Calculated properties

FeB-type TiSi, +3.6% shear strain between [001] and [100] | SCAN | near-Fermi-level density of states (DOS, window half-width ≈ 0.2 eV) 0.284 states/eV per atom
hexagonal ordered V2In0.5Al0.5C (P-6m2) | N12-SX | near-Fermi-level density of states (DOS, window half-width ≈ 0.2 eV) 0.438 states/eV per atom
CaYSe2 (R-3m), +4.5% biaxial strain in the (0001) plane | DFT-LDA | near-Fermi-level density of states (DOS, window half-width ≈ 0.2 eV) 0.411 states/eV per atom | mean Fermi velocity ⟨v_F⟩ 5.817 10⁵ m/s | energy relative to the unstrained structure 30.71 meV per atom | ⟨σ_∥⟩ (tension positive) 4.547 GPa
MgScBi (P4/nmm) | hybrid DFT (HSE06) | near-Fermi-level density of states (DOS, window half-width ≈ 0.2 eV) 0.413 states/eV per atom